DFT results

- H2O2 adsorbed on bare Mo(110), coverage 0.89 per nm², reacted: split into 2 × OH (on Mo), 1 O-O bond opened: r²SCAN+rVV10 (remark: this method missed its lab check) reactive adsorption energy from the gas (negative if exothermic) -6.78 eV
- NO adsorbed on Si(100)-(2×1), with one Cl on each dimer atom, coverage 0.85 per nm², reacted: its N on 2 Si, its O on 1 Si, inserted into a surface bond, and in the surface 2 Si-Si bonds opened: HSE06-D3//r²SCAN+rVV10 (remark: not checked against measurements; other products may be lower) reactive adsorption energy from the gas (negative if exothermic) -1.18 eV